Simulation summary

[HSE06 ΔSCF] SiO2 on 4H-SiC(1-100), O atom (bonded to 1 H at 1.04 Å and 2 Si at 1.74 to 1.79 Å; bonded to the added H; 0.4 Å into the amorphous SiO2 from the interface) at interstitial H (charge +1; 1.3 Å into the amorphous SiO2 from the interface) in a stack (remark: atoms' shifts narrowly missed their lab check; one small model of the interface): core-level shift (CLS) of O 1s from its mean binding energy inside the pristine (defect-free) amorphous SiO2 = 2.23 eV
[r²SCAN] amorphous Ga-Zn oxide (Ga:Zn = 1:1), Ga atom (with a share of the trapped electrons; neighbours O at 1.86, 1.90 and 1.95 Å; nearest metal Zn at 2.40 Å; 4.0 Å from the defect) at interstitial H (charge -1; as a hydroxyl; nearest metals Zn at 2.4 Å, Ga at 2.4 Å, Zn at 2.4 Å, Zn at 2.6 Å and Ga at 3.2 Å) (remark: a learned potential made the glass; metals trap two of the electrons; includes a lasting rearrangement of the glass): number of s electrons gained within the atom's sphere on introducing the defect = 0.13
[HSE06 on r²SCAN geometries] indium zinc oxide (amorphous, 5 In per 1 Zn), O atom (bonded to 2 In and 1 Zn; to 3 In and 1 Zn without the defect; 3.47 Å from the defect) at an O vacancy (charge 0; the missing O was bonded to 4 In; nearest metals In at 1.9 Å, In at 2.3 Å, In at 2.5 Å, In at 2.7 Å and Zn at 3.1 Å) (remark: such values missed their lab check; a learned potential made the glass; it may ionize in a larger cell): oxygen-17 quadrupolar coupling C_Q = 3.85 MHz
[r²SCAN] indium gallium oxide (amorphous, 1 In per 2 Ga), Ga atom (bonded to 4 O; to 5 O without the defect; 2.70 Å from the defect) at an O vacancy holding two H (charge +2; as one H on metal and a hydroxyl; the missing O was bonded to 2 In and 1 Ga; nearest metals Ga at 1.9 Å, In at 2.3 Å, In at 2.4 Å, In at 3.4 Å and Ga at 3.5 Å) (remark: not checked against measurements; a learned potential made the glass; includes a lasting rearrangement of the glass; without the cell's charged background, about 0.2 eV higher per unit of positive charge; with the core hole its sign may differ): initial-state contribution to the Ga 1s binding energy shift from the average over Ga atoms in the defect-free film = 0.21 eV, Ga 1s binding energy shift without final-state effects, relative to the same atom in the absence of the defect = 0.11 eV
[ωB97M-V/SMD//B3LYP-D4] H3O⁺-assisted cleavage of the Si-Si bond in the silicon model cluster SiH(SiH3)(OH)-SiH3 by HF in water, 3 further explicit waters, etchant at 1 mol/L, its parts already together, associative path (remark: this method missed its lab check): G_rel of the reactant complex (RC) at 25 °C, with the infinitely separated reactants set to zero = 21.6 kJ mol⁻¹, G(TS1) − G(separated reactants) for Si–F bond formation with H transfer at 25 °C = 79.0 kJ mol⁻¹, ΔG of the first intermediate (adduct) vs. separated reactants at 25 °C = 64.8 kJ mol⁻¹, Gibbs energy ΔG of the 2nd intermediate (addition complex) relative to the infinitely separated reactants at 25 °C = 17.2 kJ mol⁻¹, Gibbs energy of the third transition state relative to the separated reactants (Si-Si breaks and 2 H transfers, 25 °C) = 108.2 kJ/mol, product-complex free energy at 25 °C, referenced to the free reactants = -100.4 kJ mol⁻¹
[r²SCAN] cubic aluminum arsenide, C(As)–O(As) center, charge 0, Cs symmetry, local vibrational mode: the 11th highest of 12 found about its light atoms, in a phonon gap (remark: further local modes may be missing): fraction of the mode's kinetic energy on one Al atom 1.93 Å from the defect O atom = 0.25, kinetic energy distribution (KED) fraction for the O atom in the defect = 0.12, kinetic energy distribution (KED) fraction for the more strongly contributing of 2 Al atoms located 1.94 Å from the defect O = 0.11, fractional contribution to the mode's kinetic energy from the smaller contributor of 2 aluminum atoms 1.94 Å from the defect's oxygen = 0.09, mode kinetic energy fraction on the top contributor of 4 nearby As atoms = 0.08, modal KE fraction (nearby As, 2nd highest value of 4) = 0.07
[RPBE//r²SCAN+rVV10] bulk Y2O3 (Ia-3), etch reaction 1/2 Y2O3(s) + 3 CF3COOH(g) → Y(CF3COO)3(g) + 1.5 H2O(g) (remark: only r2SCAN+rVV10 has a lab check's verdict): overall reaction energy per removed atom = -0.20 eV
[HSE06 ΔSCF on r²SCAN+rVV10 geometries] aminated m-HfO2(001) surface with bridging NH2 and bridging OH coverages of 3.8 and 3.8 nm⁻², respectively, O atom (bonded to C, and to Hf of the surface; accepting an H bond from O) of intact adsorbed hexafluoroacetylacetone (enol), coverage 0.95 per nm² (remark: not checked against measurements; the surface is metastable, as it has a lower form; at best metastable, as a reacted form is lower; a bond of the surface opens): O 1s chemical shift relative to O bonded to C in gas-phase Hhfac = -3.51 eV
[r²SCAN on HSE06 geometries] B4 zinc oxide, S(O)–V(Zn) center, charge +1, spin 1/2, about C1 symmetry, nucleus: Zn with 3 O at 1.95 to 1.96 Å and 1 S at 2.42 Å, 2.42 Å from the atom with the most spin (remark: the isotropic part lacks core polarization): ⁶⁷Zn isotropic hyperfine interaction A_iso = -11.1 MHz, ⁶⁷Zn anisotropic hyperfine constant b (A∥ = a + 2b) = 1.01 MHz
[DD-r²SCAN] rutile tin dioxide (P42/mnm), Ir(Sn) center, net spin 1 μB at charge +2 and 2 μB at charge +1 (remark: such barriers missed their lab check, and real ones can be far lower): classical barrier to electron trapping by the defect in charge state +2, from configuration-coordinate curves = 1.86 eV, nonradiative electron capture barrier in the Marcus approximation, charge state +2 before capture = 2.38 eV, height of the crossing point above the initial-state minimum in the configuration coordinate diagram, hole capture at q = +1 = 0.01 eV, Eb (Marcus), hole capture, q = +1 = 0.01 eV
[r²SCAN+rVV10] one Sc atom on free-standing monolayer 1H-MoTe2 with one Mo vacancy (remark: this method missed its lab check): −ΔE_ads at the most stable site, relative to the free atom = 8.85 eV, energy at the penetration transition state, referenced to the free atom = -4.32 eV, energy at the most stable site relative to bulk Sc = -4.65 eV, energy change on moving one Sc atom from the bulk to the transition state for crossing the sheet = -0.12 eV, ΔE_min (ref. adatom on pristine sheet) = -6.99 eV, energy at the through-sheet saddle point with respect to an adatom on the defect-free sheet = -2.46 eV
[r²SCAN+rVV10] amorphous ZrO2, reaction Zr-O + CH3OH → Zr-OCH3 + H-O of one molecule with one Zr-O bond, at one 2.02 Å bond picked for a low transition state, with the attacked Zr bonded to 6 O, and the leaving O to 3 Zr at angles of 130° and 132° to the bond (remark: a learned potential made the glass): calculated Eg(Γ) before the molecule arrives = 4.16 eV, calculated Γ-point electronic gap of the cell in the initial state (molecule in place, not yet reacted) = 4.13 eV
[HSE] periclase (magnesium oxide), Hg(Mg) center, charge -1, spin 1/2, about Oh symmetry, nucleus: Hg with 6 O at 2.36 Å, part of the defect and with the most spin (remark: the isotropic part lacks core polarization): Fermi contact hyperfine coupling of ¹⁹⁹Hg = 25292 MHz, anisotropic ¹⁹⁹Hg hyperfine constant b (A∥ = a + 2b) = 0.00 MHz
[r²SCAN+rVV10] H/4H-SiC(0001) at a coverage of one H on every surface Si site, etch step (*C)SiH3 → *CH + SiH2(g) (SiH2 leaving; once the site has reacted with 2 H2), 0.98 nm² cell (remark: may include the relief of strain in an etched pit; on the hexagonally stacked one of this polytype's two terraces): zero-point energy change of reaction, to the separated products = -0.13 eV
[r²SCAN+rVV10] wurtzite AlN with Be on 16.7% of the cation sites and Ti on 16.7% of the cation sites, stress-free, one quasi-random Al32Be8Ti8N48 cell, uniform polarization reversal through the layered hexagonal structure (remark: this method missed its lab check; real films switch at far lower fields): homogeneous-switching coercive field from the path's steepest slope, forward = 16.6 MV/cm, ideal coercive field from the steepest point of the switching energy profile, backward = 16.5 MV/cm
[r²SCAN+rVV10 on r²SCAN geometries] interstitial Mo in amorphous SrTiO3, charge +4, mean over cells (remark: not checked against measurements; a learned potential made the glass; a saddle is unconfirmed; a lower path may be missing): effective migration barrier over 10 Å, measured from the lowest site = 5.54 eV
[r²SCAN] cubic CuBe (Pm-3m), cleavage along the (111) plane, cut between atomic planes 0.77 Å apart, with Cu outermost on one side and Be on the other: number of broken bonds per unit area = 97.1 per nm², longitudinal elastic constant normal to the plane = 342 GPa
[HSE] zinc-blende Si0.5Ge0.5 (F-43m), C(Si)–H(i) center, an ordered alloy, net spin 1 μB at charge 0 and 0 μB at charge -1, in a metastable form at charge -1 (remark: the same atoms are lower as another defect; such energies were too low in their lab check): vertical photoionisation energy for electron release from charge state -1 = 0.41 eV, vertical photoluminescence energy for hole capture at charge -1 = 0.69 eV, vertical photoionization energy for hole emission from charge state 0 = 1.06 eV
[transition-state theory on HSE06//r²SCAN+rVV10 with r²SCAN+rVV10's prefactor] a single S adatom on monolayer 1T-HfS2 (remark: the same calculation in r2SCAN+rVV10 missed its lab check on barriers): surface-diffusion hop rate per path, lowest-barrier direction, 25 °C = 49 s⁻¹, surface-diffusion hop rate per path, lowest-barrier direction, 100 °C = 9300 s⁻¹, surface-diffusion hop rate per path, lowest-barrier direction, 250 °C = 3.7e+06 s⁻¹, surface-diffusion hop rate per path, lowest-barrier direction, 400 °C = 1e+08 s⁻¹
[HISS] Ga_Hf defect near the interface between amorphous HfO2 and the amorphous InGa3Zn2O8 beneath it, 0.5 Å into the amorphous HfO2 from interface 1, at a site bonded to 6 O (remark: one site in one model; shallow levels aren't counted): stable charge state at the a-InGa3Zn2O8 VBM = 0.00 e, q at EF = E_CBM of amorphous InGa3Zn2O8 = -1 e
[LC-ωPBE-D3(BJ)/SMD//B3LYP-D4] the aqueous cleavage of the Ge-O bond of GeH3-OH by water, 3 further explicit waters, in pure water, associative path (remark: this method missed its lab check; in ωB97M-V/SMD it lies below a neighboring minimum, so is no barrier from that side): Gibbs free energy of the first transition state (Ge-O bond formation and 2 H transfers) relative to the separated reactants at 25 °C = 92.9 kJ mol⁻¹
[ωB97M-V/SMD//B3LYP-D4] the aqueous oxidation of the Si-Ge bond of SiH(OH)2-GeH3 (a cluster model of SiGe) by H2O2 with HCl, 3 further explicit waters, etchant at 1 mol/L, its parts already together, multistep oxidation (remark: this method missed its lab check): G_rel of the reactant complex (RC) at 25 °C, with the infinitely separated reactants set to zero = 18.2 kJ mol⁻¹, G(TS1) − G(separated reactants) for Si–O bond formation with H transfer at 25 °C = 49.1 kJ mol⁻¹, ΔG of the first intermediate (adduct) vs. separated reactants at 25 °C = 47.7 kJ mol⁻¹, free energy of the hydrogen-transfer transition state TS2 with respect to the isolated reactants at 25 °C = 49.8 kJ mol⁻¹, Gibbs energy ΔG of the 2nd intermediate (addition complex) relative to the infinitely separated reactants at 25 °C = 47.1 kJ mol⁻¹, Gibbs free energy of TS3 relative to separated reactants, Ge-O formation with Si-Ge and O-O cleavage and H transfer, at 25 °C = 86.6 kJ mol⁻¹
[LC-ωPBE-D3(BJ)/SMD//B3LYP-D4] nucleophilic cleavage by F⁻ of the Si–N bond in the Si(OH)3-NHSiH3 cluster model of Si3N4 in aqueous media, 2 further explicit waters, etchant at 1 mol/L, an alternative to the lowest path found, associative path (remark: this method missed its lab check; ωB97M-V's Si-N barriers are far below those from measured etch rates): overall free-energy barrier ΔG‡ (25 °C, largest climb from the reactants or any earlier minimum) = 58.3 kJ mol⁻¹
[HSE] As dangling bond (backed by two Ga and one In) with added OH near the interface of Al2O3 on In0.5Ga0.5As(110), 0.6 Å into the In0.5Ga0.5As from interface 1, the upper (110) face of In0.5Ga0.5As against Al2O3 (remark: one site in one model; the defect moves or rebonds away from this site; the site was built around H, so may be tight; a lower structure may be missing; the passivant doesn't stay bonded at the defect; its depth differs with its charge; not checked against measurements): passivation energy with atoms taken from or released to O2 and H2 molecules, EF at mid-gap of In0.5Ga0.5As (negative exothermic) = -2.95 eV, passivation reaction energy (negative if exothermic) from H2O, releasing 1/2 H2, Fermi level at mid-gap of In0.5Ga0.5As = -0.33 eV